First-principles data

crystal & symmetry & system & experimental value & functional & remark & surface energy [J/m2] \\
\hline
half-Heusler TiPtGe(110) & No. 216 & film 10.6 angstroms in thickness & - & PBE & - & 1.90 \\
CaGaGeH & P3m1 & (11-20) surface, 8.3 Å film & - & PBE & - & 0.71 \\
φ-AgIn$_{2}$(101) & No. 140 & film 4.5 angstroms in thickness & - & WC & doubtful: it includes the strain energy of another functional's geometry & 0.76 \\
ZrMnAuIn(110) & No. 99 & film 9.8 angstroms in thickness & - & PBE & - & 0.93 \\
PdNiGeSi(100) & No. 31 & film 3.4 angstroms in thickness & - & PBE & - & 1.15 \\
Au & Fm-3m & (111) surface, 14.2 Å film & Au (Fm-3m): mean surface energy 1.41 J/m² (near melting point) & r2SCAN & - & 0.87 \\
tetragonal Fe2B & I4/mcm & (101) surface, 8.0 Å film & - & BLYP & doubtful: it includes the strain energy of another functional's geometry & 1.83 \\
SnS$_{2}$(001) & No. 227 & film 5.2 angstroms in thickness & - & PBE & doubtful: it includes the strain energy of another functional's geometry & 0.28 \\
ilmenite KSbO$_{3}$(10$\bar{1}$1) & - & film 18.2 angstroms in thickness & - & SevenNet-l3i5+D3(BJ) (machine-learned potential) & - & 0.91 \\
zinc-blende CdS & F-43m & (110) surface, 8.4 Å film & - & rSCAN & doubtful: it includes the strain energy of another functional's geometry & 0.44 \\
ScZn2 & I41/amd & (001) surface, 5.9 Å film & - & LDA & doubtful: it includes the strain energy of another functional's geometry & 1.15 \\
tetragonal ZrAl$_{3}$(100) & - & film 8.0 angstroms in thickness & - & EAM (force field) & - & 1.02 \\
MgCd$_{2}$PAs(11$\bar{2}$0) & No. 156 & film 8.4 angstroms in thickness & - & LDA & doubtful: it includes the strain energy of another functional's geometry & 0.78 \\
WGeSi & I4mm & (100) surface, 8.1 Å film & - & PBEsol & - & 2.55 \\
NiH & Fm-3m & (001) surface, 11.0 Å film & - & LDA & doubtful: it includes the strain energy of another functional's geometry & 1.76 \\
FeSi-type CoSi(001) & - & film 4.4 angstroms in thickness & - & PBEsol & - & 2.20 \\